Simulation summary

Within DFT-HSE06, monoclinic NbAlO4 (+1.5% shear strain between [100] and [010]) is found to have a calculated minimum direct band gap of 5.473 eV, an E_strained − E_unstrained of 0.542 meV per atom and a shear stress of 0.992 GPa.